Relaxed structures from a DFT study of the reaction H2(g) + CH3* → H* + CH4(g) (exchange with a surface group; the molecule's H atom bonds to the surface group's C atom, and the rest of the molecule stays on the surface) at a surface Ga atom on otherwise clean GaAs(111)A-2×2

They can include metastable forms and reference structures, such as a clean host or a free molecule. Learned potentials proposed many of the starting structures, and made any amorphous part.

A slab (As48CGa45H15), relaxed in r2SCAN+rVV10 with the first 33 atoms held:
109
Lattice="13.834 0 0 6.917 11.9806 0 0 0 27.5" pbc="T T F"
H 6.917 0 6
H 3.458 1.997 6
H 10.375 1.997 6
H 13.834 3.994 6
H 3.459 5.99 6
H 10.376 5.99 6
H 6.917 7.987 6
H 10.376 9.984 6
H 17.293 9.984 6
As 0 0 7.53
As 6.917 0 7.53
As 3.458 1.997 7.53
As 10.375 1.997 7.53
As 6.917 3.994 7.53
As 13.834 3.994 7.53
As 3.459 5.99 7.53
As 10.376 5.99 7.53
As 6.917 7.987 7.53
As 13.834 7.987 7.53
As 10.376 9.984 7.53
As 17.293 9.984 7.53
Ga 2.306 0 8.345
Ga 9.223 0 8.345
Ga 5.764 1.997 8.345
Ga 12.681 1.997 8.345
Ga 2.306 3.994 8.345
Ga 9.223 3.994 8.345
Ga 5.764 5.99 8.345
Ga 12.681 5.99 8.345
Ga 9.223 7.987 8.345
Ga 16.14 7.987 8.345
Ga 5.764 9.984 8.345
Ga 12.681 9.984 8.345
As 9.221 0.001 10.766
As 5.73 1.951 10.792
As 12.654 2.044 10.794
As 2.306 3.994 10.767
As 9.278 3.996 10.795
As 5.739 6.034 10.796
As 12.656 5.951 10.79
As 9.223 7.986 10.768
As 16.194 7.989 10.795
As 5.74 9.932 10.792
As 12.652 10.029 10.795
As 9.276 11.979 10.795
Ga 1.143 1.979 11.56
Ga 8.053 2.015 11.554
Ga 4.629 3.994 11.572
Ga 8.062 5.974 11.573
Ga 14.977 6.008 11.562
Ga 11.545 7.988 11.576
Ga 8.062 9.998 11.567
Ga 14.975 9.968 11.564
Ga 18.468 11.974 11.554
Ga 11.535 4.003 11.713
Ga 4.613 7.984 11.721
Ga 11.528 11.979 11.722
As 1.164 2.01 14.015
As 8.053 1.986 14.005
As 4.608 3.993 14.025
As 8.087 6.002 14.025
As 14.994 5.982 14.015
As 11.5 7.964 14.026
As 8.08 9.964 14.023
As 14.986 9.996 14.018
As 18.435 11.966 14.008
As 11.538 4.015 14.128
As 4.613 7.981 14.14
As 11.524 11.977 14.14
Ga 10.361 1.989 14.795
Ga 6.932 4.005 14.825
Ga 13.82 7.986 14.796
Ga 6.923 11.979 14.788
Ga 6.935 0 14.929
Ga 3.45 2.019 14.924
Ga 13.866 3.995 14.92
Ga 3.445 5.964 14.926
Ga 6.942 7.978 14.932
Ga 10.371 9.951 14.927
Ga 17.273 9.996 14.913
Ga 10.351 5.992 14.987
As 10.401 2.155 17.247
As 6.901 4.002 17.293
As 13.819 7.986 17.293
As 6.948 11.923 17.3
As 7.175 0.032 17.416
As 3.283 2.258 17.41
As 14.183 4.045 17.404
As 17.133 5.756 17.414
As 10.222 6.242 17.422
As 7.207 7.967 17.422
Ga 16.285 7.989 17.44
As 10.237 9.723 17.418
Ga 5.66 9.786 17.447
Ga 12.598 10.138 17.447
As 17.144 10.224 17.402
Ga 9.441 11.975 17.439
Ga 5.647 1.886 17.462
Ga 12.789 2.116 17.47
Ga 12.559 5.827 17.476
Ga 5.662 6.124 17.454
H 9.962 0.813 17.781
Ga 9.237 4.145 18.203
C 9.158 3.915 20.16
H 8.679 2.969 20.418
H 12.286 6.217 20.429
H 12.923 5.842 20.517
H 10.167 3.923 20.578
H 8.59 4.732 20.608

A slab (As48CGa45H15), relaxed in r2SCAN+rVV10 with the first 33 atoms held:
109
Lattice="13.834 0 0 6.917 11.9806 0 0 0 27.5" pbc="T T F"
H 6.917 0 6
H 3.458 1.997 6
H 10.375 1.997 6
H 13.834 3.994 6
H 3.459 5.99 6
H 10.376 5.99 6
H 6.917 7.987 6
H 10.376 9.984 6
H 17.293 9.984 6
As 0 0 7.53
As 6.917 0 7.53
As 3.458 1.997 7.53
As 10.375 1.997 7.53
As 6.917 3.994 7.53
As 13.834 3.994 7.53
As 3.459 5.99 7.53
As 10.376 5.99 7.53
As 6.917 7.987 7.53
As 13.834 7.987 7.53
As 10.376 9.984 7.53
As 17.293 9.984 7.53
Ga 2.306 0 8.345
Ga 9.223 0 8.345
Ga 5.764 1.997 8.345
Ga 12.681 1.997 8.345
Ga 2.306 3.994 8.345
Ga 9.223 3.994 8.345
Ga 5.764 5.99 8.345
Ga 12.681 5.99 8.345
Ga 9.223 7.987 8.345
Ga 16.14 7.987 8.345
Ga 5.764 9.984 8.345
Ga 12.681 9.984 8.345
As 9.221 0 10.766
As 5.73 1.951 10.792
As 12.654 2.044 10.794
As 2.306 3.995 10.767
As 9.278 3.995 10.795
As 5.74 6.034 10.796
As 12.656 5.951 10.79
As 9.223 7.986 10.768
As 16.194 7.989 10.796
As 5.74 9.931 10.792
As 12.652 10.028 10.796
As 9.276 11.979 10.796
Ga 1.143 1.98 11.561
Ga 8.052 2.015 11.553
Ga 4.629 3.994 11.572
Ga 8.063 5.974 11.573
Ga 14.977 6.008 11.562
Ga 11.545 7.987 11.577
Ga 8.061 9.998 11.567
Ga 14.974 9.968 11.564
Ga 18.468 11.974 11.552
Ga 11.535 4.003 11.712
Ga 4.613 7.983 11.722
Ga 11.528 11.979 11.723
As 1.164 2.011 14.016
As 8.053 1.986 14.004
As 4.607 3.992 14.025
As 8.087 6.003 14.027
As 14.995 5.983 14.015
As 11.499 7.963 14.028
As 8.08 9.964 14.023
As 14.985 9.996 14.019
As 18.436 11.964 14.006
As 11.538 4.013 14.127
As 4.613 7.981 14.14
As 11.525 11.977 14.141
Ga 10.361 1.985 14.79
Ga 6.931 4.005 14.824
Ga 13.82 7.986 14.796
Ga 6.923 11.979 14.788
Ga 6.935 0.001 14.93
Ga 3.45 2.018 14.926
Ga 13.865 3.997 14.92
Ga 3.446 5.964 14.926
Ga 6.943 7.979 14.932
Ga 10.371 9.951 14.927
Ga 17.274 9.995 14.913
Ga 10.352 5.99 14.988
As 10.4 2.156 17.24
As 6.899 4.002 17.289
As 13.817 7.986 17.295
As 6.946 11.925 17.3
As 7.175 0.035 17.418
As 3.282 2.258 17.412
As 14.181 4.047 17.406
As 17.134 5.756 17.414
As 10.221 6.238 17.428
As 7.209 7.968 17.422
Ga 16.285 7.988 17.44
As 10.238 9.725 17.416
Ga 5.661 9.787 17.448
Ga 12.599 10.141 17.447
As 17.145 10.223 17.402
Ga 9.438 11.975 17.44
Ga 5.647 1.887 17.466
Ga 12.787 2.119 17.471
Ga 12.559 5.828 17.472
Ga 5.663 6.125 17.454
H 9.963 0.816 17.781
Ga 9.233 4.14 18.204
C 9.148 3.859 20.153
H 9.46 7.817 20.21
H 8.756 2.865 20.374
H 10.146 3.947 20.588
H 8.501 4.605 20.616
H 9.339 7.875 20.942

A slab (As48CGa45H15), relaxed in r2SCAN+rVV10 with the first 33 atoms held:
109
Lattice="13.834 0 0 6.917 11.9806 0 0 0 27.5" pbc="T T F"
H 6.917 0 6
H 3.458 1.997 6
H 10.375 1.997 6
H 13.834 3.994 6
H 3.459 5.99 6
H 10.376 5.99 6
H 6.917 7.987 6
H 10.376 9.984 6
H 17.293 9.984 6
As 0 0 7.53
As 6.917 0 7.53
As 3.458 1.997 7.53
As 10.375 1.997 7.53
As 6.917 3.994 7.53
As 13.834 3.994 7.53
As 3.459 5.99 7.53
As 10.376 5.99 7.53
As 6.917 7.987 7.53
As 13.834 7.987 7.53
As 10.376 9.984 7.53
As 17.293 9.984 7.53
Ga 2.306 0 8.345
Ga 9.223 0 8.345
Ga 5.764 1.997 8.345
Ga 12.681 1.997 8.345
Ga 2.306 3.994 8.345
Ga 9.223 3.994 8.345
Ga 5.764 5.99 8.345
Ga 12.681 5.99 8.345
Ga 9.223 7.987 8.345
Ga 16.14 7.987 8.345
Ga 5.764 9.984 8.345
Ga 12.681 9.984 8.345
As 9.221 0.001 10.766
As 5.73 1.951 10.792
As 12.654 2.044 10.794
As 2.306 3.994 10.767
As 9.278 3.996 10.795
As 5.739 6.034 10.796
As 12.656 5.951 10.79
As 9.223 7.986 10.768
As 16.194 7.989 10.795
As 5.74 9.932 10.792
As 12.652 10.029 10.795
As 9.276 11.979 10.795
Ga 1.143 1.979 11.56
Ga 8.053 2.015 11.554
Ga 4.629 3.994 11.572
Ga 8.062 5.974 11.573
Ga 14.977 6.008 11.562
Ga 11.545 7.988 11.576
Ga 8.062 9.998 11.567
Ga 14.975 9.968 11.564
Ga 18.467 11.974 11.554
Ga 11.535 4.003 11.713
Ga 4.613 7.984 11.721
Ga 11.528 11.979 11.722
As 1.164 2.01 14.015
As 8.053 1.986 14.005
As 4.608 3.993 14.025
As 8.087 6.002 14.025
As 14.994 5.982 14.015
As 11.5 7.964 14.026
As 8.08 9.964 14.023
As 14.986 9.996 14.018
As 18.435 11.966 14.008
As 11.538 4.014 14.128
As 4.613 7.981 14.14
As 11.524 11.976 14.14
Ga 10.36 1.989 14.795
Ga 6.932 4.005 14.825
Ga 13.82 7.986 14.796
Ga 6.923 11.979 14.788
Ga 6.935 0 14.929
Ga 3.45 2.019 14.924
Ga 13.866 3.995 14.92
Ga 3.445 5.964 14.926
Ga 6.943 7.978 14.932
Ga 10.371 9.951 14.927
Ga 17.274 9.996 14.913
Ga 10.352 5.992 14.987
As 10.4 2.155 17.248
As 6.901 4.002 17.292
As 13.819 7.986 17.293
As 6.948 11.923 17.3
As 7.175 0.032 17.416
As 3.283 2.258 17.41
As 14.183 4.045 17.404
As 17.133 5.756 17.414
As 10.222 6.242 17.422
As 7.207 7.967 17.422
Ga 16.285 7.989 17.44
As 10.237 9.723 17.418
Ga 5.66 9.786 17.447
Ga 12.598 10.138 17.447
As 17.144 10.224 17.402
Ga 9.441 11.975 17.439
Ga 5.647 1.886 17.462
Ga 12.789 2.116 17.47
Ga 12.56 5.827 17.475
Ga 5.662 6.124 17.454
H 9.961 0.813 17.781
Ga 9.237 4.145 18.203
C 9.157 3.92 20.16
H 8.665 2.981 20.421
H 12.266 6.215 20.424
H 12.914 5.861 20.527
H 10.165 3.916 20.578
H 8.599 4.746 20.605

A slab (As48Ga45H11), relaxed in r2SCAN+rVV10 with the first 33 atoms held:
104
Lattice="13.834 0 0 6.917 11.9806 0 0 0 27.5" pbc="T T F"
H 6.917 0 6
H 3.458 1.997 6
H 10.375 1.997 6
H 13.834 3.994 6
H 3.459 5.99 6
H 10.376 5.99 6
H 6.917 7.987 6
H 10.376 9.984 6
H 17.293 9.984 6
As 0 0 7.53
As 6.917 0 7.53
As 3.458 1.997 7.53
As 10.375 1.997 7.53
As 6.917 3.994 7.53
As 13.834 3.994 7.53
As 3.459 5.99 7.53
As 10.376 5.99 7.53
As 6.917 7.987 7.53
As 13.834 7.987 7.53
As 10.376 9.984 7.53
As 17.293 9.984 7.53
Ga 2.306 0 8.345
Ga 9.223 0 8.345
Ga 5.764 1.997 8.345
Ga 12.681 1.997 8.345
Ga 2.306 3.994 8.345
Ga 9.223 3.994 8.345
Ga 5.764 5.99 8.345
Ga 12.681 5.99 8.345
Ga 9.223 7.987 8.345
Ga 16.14 7.987 8.345
Ga 5.764 9.984 8.345
Ga 12.681 9.984 8.345
As 2.357 0.001 10.797
As 9.223 -0.001 10.766
As 5.731 1.95 10.792
As 12.655 2.044 10.795
As 9.278 3.994 10.794
As 16.137 3.994 10.768
As 12.659 5.949 10.79
As 5.736 6.035 10.795
As 9.222 7.988 10.767
As 16.194 7.984 10.795
As 5.741 9.932 10.792
As 12.656 10.031 10.795
Ga 1.143 1.982 11.573
Ga 8.054 2.013 11.554
Ga 4.627 3.993 11.567
Ga 8.06 5.973 11.561
Ga 14.979 6.005 11.576
Ga 11.548 7.988 11.563
Ga 8.061 10 11.572
Ga 14.98 9.964 11.564
Ga 18.469 11.975 11.554
Ga 11.534 4.003 11.713
Ga 4.611 7.985 11.721
Ga 11.526 11.979 11.721
As 8.063 1.98 14.008
As 14.989 2.017 14.026
As 4.59 3.992 14.023
As 8.077 6.006 14.016
As 14.981 5.955 14.026
As 11.517 7.99 14.015
As 8.07 9.981 14.025
As 14.998 9.989 14.018
As 18.445 11.959 14.005
As 11.543 4.011 14.128
As 4.611 7.981 14.139
As 11.523 11.978 14.139
Ga 13.837 0.018 14.826
Ga 10.377 1.977 14.795
Ga 6.913 3.997 14.788
Ga 13.839 7.975 14.794
Ga 3.44 2.013 14.931
Ga 10.363 6.017 14.92
Ga 17.268 5.97 14.926
Ga 6.942 7.99 14.925
Ga 10.359 9.96 14.927
Ga 17.284 9.997 14.927
Ga 13.855 11.97 14.914
Ga 13.849 3.975 14.988
As 10.495 2.1 17.247
As 6.847 3.992 17.299
As 13.835 7.972 17.293
As 6.928 11.971 17.294
Ga 5.645 1.805 17.449
As 3.296 2.239 17.421
As 14.131 3.986 17.429
As 17.132 5.743 17.417
Ga 5.647 6.178 17.44
As 10.247 6.317 17.404
As 7.23 7.967 17.412
Ga 16.312 7.993 17.447
As 10.246 9.732 17.413
Ga 12.606 10.11 17.439
As 17.188 10.223 17.414
As 14.115 11.971 17.403
Ga 9.267 4.149 17.475
Ga 12.6 5.801 17.472
Ga 5.723 9.826 17.466
Ga 9.388 11.963 17.458
H 9.569 1.038 17.787
Ga 12.801 2.082 18.179
H 12.666 1.927 19.722

A slab (As48Ga45H11), relaxed in r2SCAN+rVV10 with the first 33 atoms held:
104
Lattice="13.834 0 0 6.917 11.9806 0 0 0 27.5" pbc="T T F"
H 6.917 0 6
H 3.458 1.997 6
H 10.375 1.997 6
H 13.834 3.994 6
H 3.459 5.99 6
H 10.376 5.99 6
H 6.917 7.987 6
H 10.376 9.984 6
H 17.293 9.984 6
As 0 0 7.53
As 6.917 0 7.53
As 3.458 1.997 7.53
As 10.375 1.997 7.53
As 6.917 3.994 7.53
As 13.834 3.994 7.53
As 3.459 5.99 7.53
As 10.376 5.99 7.53
As 6.917 7.987 7.53
As 13.834 7.987 7.53
As 10.376 9.984 7.53
As 17.293 9.984 7.53
Ga 2.306 0 8.345
Ga 9.223 0 8.345
Ga 5.764 1.997 8.345
Ga 12.681 1.997 8.345
Ga 2.306 3.994 8.345
Ga 9.223 3.994 8.345
Ga 5.764 5.99 8.345
Ga 12.681 5.99 8.345
Ga 9.223 7.987 8.345
Ga 16.14 7.987 8.345
Ga 5.764 9.984 8.345
Ga 12.681 9.984 8.345
As 2.362 -0.001 10.793
As 9.218 -0.001 10.77
As 5.728 1.957 10.794
As 12.656 2.047 10.792
As 9.277 3.995 10.793
As 16.137 3.996 10.767
As 5.735 6.043 10.794
As 12.655 5.954 10.792
As 9.221 7.989 10.767
As 16.192 7.987 10.797
As 5.738 9.939 10.793
As 12.652 10.031 10.796
Ga 11.549 0.001 11.551
Ga 1.146 1.977 11.565
Ga 8.052 2.017 11.552
Ga 4.627 4.002 11.566
Ga 8.057 5.975 11.563
Ga 14.975 6.007 11.576
Ga 11.545 7.99 11.576
Ga 8.062 10.001 11.565
Ga 14.972 9.964 11.571
Ga 4.612 0 11.722
Ga 11.535 4.003 11.709
Ga 18.444 7.989 11.722
As 8.057 1.985 14.01
As 14.988 2.027 14.014
As 4.586 4.001 14.022
As 8.091 6.006 14.013
As 14.982 5.975 14.027
As 11.512 7.979 14.027
As 8.087 9.969 14.02
As 14.98 9.98 14.024
As 18.439 11.963 14.009
As 4.611 0.001 14.14
As 11.542 4.023 14.12
As 4.615 7.986 14.141
Ga 0.017 0.006 14.779
Ga 10.374 1.995 14.777
Ga 6.911 4.011 14.783
Ga 13.819 7.968 14.843
Ga 3.439 2.017 14.919
Ga 17.265 5.98 14.931
Ga 6.949 7.984 14.919
Ga 10.375 9.959 14.934
Ga 17.268 9.996 14.914
Ga 13.857 11.973 14.921
Ga 13.846 4.001 14.964
Ga 10.37 6.007 14.965
As 10.445 2.124 17.272
As 6.824 4 17.294
As 13.809 7.953 17.311
As 6.961 11.908 17.291
Ga 2.534 0.013 17.447
As 7.204 0.016 17.408
Ga 5.635 1.81 17.444
As 3.294 2.281 17.41
As 14.154 4.077 17.395
As 17.133 5.789 17.424
Ga 5.649 6.201 17.443
As 10.282 6.306 17.395
As 7.246 7.985 17.412
Ga 5.668 9.779 17.44
As 10.269 9.752 17.422
As 17.164 10.24 17.403
Ga 12.868 2.119 17.506
Ga 9.226 4.215 17.507
Ga 16.255 8.024 17.464
Ga 12.649 10.1 17.464
H 9.735 0.89 17.769
Ga 12.592 5.839 18.11
H 12.656 5.958 19.67
